- amorphous SiO2 with 4.1 Si-CH3 per nm², surface C atom (bonded to 3 H, and to C of the adsorbate; 1.8 Å below the adsorbate-free surface's top heavy atom) beside reacted benzaldehyde (turned into C8H9O (with CH3 from the slab, on Si)), coverage 0.69 per nm²: PBEsol ΔSCF on r²SCAN+rVV10 geometries (remark: its lab check passed, but had no case like this; one small patch, and a learned potential made the glass; other products may be lower) C 1s binding energy (referenced to the vacuum level of the adsorbate-free surface, calibrated to one measured line) 289.10 eV
- wz-AlN:La (8.33 at.% of cations) with La in unbroken [0001] columns, no applied stress, Al44La4N48 supercell, polarization reversed uniformly by way of the layered hexagonal phase: r²SCAN+rVV10 mean displacement of the anion sublattice relative to the cation sublattice 1.222 angstrom, anion effective charge Z_eff averaged over its displacement -2.94 e
- Si2ON2 (space group Cmc21), interstitial Mn: r2SCAN meta-GGA (remark: this charge state isn't settled) Bader charge of the Mn atom in charge state -3 -0.44 e
- CsCl-type IrAl(110) with 7.9 F/nm² at its interface with another CsCl-type IrAl(110), stack order bottom → top, close-packed rows ∥: r²SCAN + Landauer transport (remark: this method missed its lab check on sharp joins of pure metals; an idealized interface; a lower structure may exist) resistance-area product 11.6 fΩ m², mean probability of electron backscattering at the interface 78.1 %, area-normalized Landauer conductance 0.06742 ×10¹⁵ S/m²
- zinc-blende AlAs, point defect H_i, charge state -1, C_2v symmetry: RPBE at r²SCAN's lattice (remark: the cell may be too small) H–Al separation averaged over 2 neighbours of the defect's hydrogen atom (64-site supercell, single-k-point sampling) 1.879 angstrom
- 2×1-reconstructed Si0.5Ge0.5(100) surface, one H per dimer atom, etch step (*Ge)2(*SiH)GeH + HF(g) + HF(g) → (*Ge)2(*SiH)GeF + HF(g) + H2(g) (HF replacing H, with a second HF as the proton's relay), periodic surface cell, 1.22 nm² in area: transition-state theory on HSE06-D3(BJ)//r²SCAN+rVV10 (remark: r2SCAN+rVV10 missed its lab check on barriers; one random arrangement of the alloy) base-10 logarithm of the forward rate constant in s⁻¹ at 25 °C, with the adsorbed state as the initial state -7.0, base-10 logarithm of the forward rate constant in s⁻¹ at 250 °C, with the adsorbed state as the initial state 0.9, base-10 logarithm of the forward rate constant in s⁻¹ at 600 °C, with the adsorbed state as the initial state 5.1
- gaseous CF2=C=CF2, name: tetrafluoroallene: binary-encounter-Bethe (BEB) theory on Hartree-Fock orbitals with an ωB97M-V threshold (remark: not checked against measurements) electron energy at the ionization cross section maximum 109 eV
- regular silicon-silicon bond near the interface of SiO2 with (001) silicon (structural model 2), 1.9 Å deep in the Si from interface 1, site with 2 O and 2 Si bonds: HSE06 hybrid DFT (remark: one site in one model; this method missed its lab check) isotropic part of the 29Si hyperfine tensor at the atom with the largest spin, charge state +1 -335.6 MHz
- gas-phase dissociative electron attachment e⁻ + SiMe2(NHMe) → SiMe2 + NHMe⁻: ωB97M-V//ωB97X-D3(BJ) (remark: not checked against measurements) thermochemical threshold at 0 K 2.64 eV
- 2H-WSe2 (P63/mmc) with N on 6.25% of the Se sites (2.0×10²¹ cm⁻³), bulk layered crystal, periodic array of neutral dopants, at the undoped r2SCAN+rVV10 lattice, no spin-orbit coupling: LAK on r²SCAN+rVV10 geometries (remark: not checked against measurements; its carriers are neither clearly free nor bound; the valence band edge is ill-defined) ΔE on doping of the lowest split VBM level -0.438 eV, spectral weight of the lowest sublevel of the split valence band edge 50 %, ΔE on doping of the 2nd-lowest split VBM level 1.052 eV, spectral weight of the second-lowest VBM-derived level 40 %
- reaction cyclo[C(CH3)(SiCl2)CHCHCHCH]* → (MeCp)* + SiCl2* on Si-terminated ZrSi2(021) (axes c < a < b): harmonic transition-state theory on r²SCAN+rVV10//rev-vdW-DF2 (remark: the same calculation in rev-vdW-DF2 missed its lab check on barriers) log10(kf/s⁻¹) at 200 °C 3.3, log10(kf/s⁻¹) at 300 °C 5.1, log10(kf/s⁻¹) at 400 °C 6.3, log10 of the reverse reaction rate per site in s⁻¹ at unit coverages and 300 °C -1.2
- wurtzite GaN with 8.33% Mg and 8.33% Si on the cation sublattice, (0001) film, -2% biaxial strain, one Ga40Mg4Si4N48 SQS: r²SCAN+rVV10 calculated density 5.832 g/cm³, effective frequency of polar phonons polarised perpendicular to c 587 cm⁻¹, effective polar-mode frequency along the c-axis 553 cm⁻¹
- AlN(0001), with NH2 on three in four of the top Al atoms and NH3 on the rest, carrying the product of N-H* + Ru(EtCp)2 → N-Ru(EtCp)* + EtCpH, H2 adsorbed, 1.00 nm² of surface per supercell: transition-state theory on HSE06-D3(BJ)//r²SCAN+rVV10 (remark: not checked against measurements; the polar slab has an unscreened field; the precursor's own reaction is doubtful; the reference surface relaxed to a lower form) log10 of the rate coefficient for molecular desorption in s⁻¹ at 150 °C 12.4, log10 of the rate coefficient for molecular desorption in s⁻¹ at 250 °C 12.4, log10 of the rate coefficient for molecular desorption in s⁻¹ at 350 °C 12.4, log10 of the rate coefficient for molecular desorption in s⁻¹ at 450 °C 12.3
- amorphous In-Ga-Zn oxide (In:Ga:Zn = 1:3:6), O atom (bonded to 2 In and 1 Zn; to 1 In, 1 Ga and 1 Zn without the defect; 2.67 Å from the defect) at an O vacancy holding two H (charge 0; as two H on metals; the missing O was bonded to 1 Ga and 3 Zn; nearest metals Zn at 2.0 Å, Zn at 2.1 Å, Ga at 2.6 Å, Zn at 2.8 Å and Zn at 3.3 Å): HSE06 on r²SCAN geometries (remark: such values missed their lab check; a learned potential made the glass) ¹⁷O C_Q 4.41 MHz
- free-standing HfO2 slab (parent phase: tetragonal P42/nmc, orientation: (110), cation layers: 4), Miller indices referred to a 3.6 × 3.6 × 5.2 Å cell, 2 H2O adsorbed per 26 Å² surface cell on each side: r²SCAN+rVV10 (remark: not checked against measurements) average net cation charge from Bader analysis in cation layer 1 from the surface, mean of both surfaces 2.70 e, average net cation charge from Bader analysis in cation layer 2 from the surface, mean of both surfaces 2.66 e
- an O vacancy in amorphous InGaZnO4 of low density (5.24 g/cm³), mean over samples: HSE06 hybrid DFT (remark: a learned potential made the glass; not checked against measurements; the RPA puts such levels lower in energy) E_CBM − ε(+2/0), each charge state in its own ground-state site 0.01 eV
- the reaction AlH(CH3)Br* → AlHBr* + CH3* on Al-terminated γ-TiAl(110): rev-vdW-DF2 breaking Al-C bond distance at the TS 2.71 angstrom, magnitude of the TS imaginary frequency with the slab atoms held fixed 64 cm⁻¹, net adsorbate charge at the transition state from Bader analysis -1.45 e, change in forward activation energy on including zero-point energy -0.01 eV
- ZnEt2 adsorbed on bare β-Si3N4(0001), coverage 0.67 per nm², reacted: split into ZnC2H5 (on N and Si) and C2H5 (on Si), 1 Zn-C bond opened: ωB97M-V//r²SCAN+rVV10 (remark: not checked against measurements; the surface is metastable, as it has a lower form; other products may be lower) ΔE_ads, reactive, from the gas phase (exothermic < 0) -4.51 eV
- freestanding Hf0.5Zr0.5O2 membrane with (001) faces and 2 cation layers, derived from the polar oIII polymorph (Pca2_1), polar axis along c, alternating Hf and Zr planes, 1 OH⁻ adsorbed on the positive surface and 1 H⁺ on the negative surface per 26 Å² cell: HSE06 on r²SCAN+rVV10 geometries (remark: not checked against measurements; it may have no barrier to the lower form; rough, as the bare film leaves this phase; only metastable) ΔE per surface charge pair added by H2O uptake, vs. the bare slab (negative if favorable) -0.421 eV
- V_O in a-In-Zn-O (In:Zn = 2:1), realization no. 5 of the 168-atom cell, electron chemical potential at the CBM, atomic reference ½O2: r2SCAN meta-GGA (remark: a learned potential made the glass; not checked against measurements; corrected for the glass's own relaxation) formation energy of the most stable site plus percolation barrier for migration, charge +2 2.16 eV
- NO* adlayer on HfSi(210) (Si termination, b < c < a), slab area 1.07 × 10⁻¹⁴ cm² per cell: harmonic free energies on r²SCAN+rVV10//rev-vdW-DF2 (remark: not checked against measurements; rough, and ignores reactions; a lower bound, as no denser layer was counted) equilibrium coverage at 200 °C and 10 Pa NO 9.4 per nm², equilibrium coverage at 300 °C and 10 Pa NO 9.4 per nm², equilibrium coverage at 400 °C and 10 Pa NO 7.5 per nm²
- Ca-substituted wurtzite AlN, 18.8% on cation sites, with 6.25% of N sites vacant to compensate, no applied stress, one SQS realization with cell contents Al39Ca9N45: r2SCAN meta-GGA (remark: the same calculation in r2SCAN+rVV10 missed its lab check) ion-clamped dielectric constant perpendicular to c 4.69, ε∞,∥ 4.88
- low-k organosilicate glass (SiCOH) with a 2:3 CH3:Si ratio (Si27C18O45H54 supercell), reaction Si-O + CH3OH → Si-OCH3 + H-O of one molecule with one Si-O bond, local geometry of one site picked for low-energy transition and final states: 1.63 Å bond from the attacked Si (4 O ligands) to the leaving O (bound to 2 Si, 126° apart): r²SCAN on r²SCAN+rVV10 geometries (remark: barely checked against measurements; the glass is a bond-switching model; probably about 0.2 eV too low, to judge by coupled cluster on molecules) TS energy (relative to the isolated molecule and bare glass) 1.03 eV, Ea (from the molecule's lowest state next to the bond) 1.27 eV
- gaseous ZnCl2(NCMe), NCMe: acetonitrile: PBE0-D3(BJ) molecular dipole moment 9.42 D, E_HOMO -7.94 eV, calculated ΔE_HOMO-LUMO 6.82 eV, zero-point vibrational correction 128.5 kJ/mol, standard-state entropy at 298 K 425 J/(mol K), harmonic wavenumber of the strongest infrared band 2433 cm⁻¹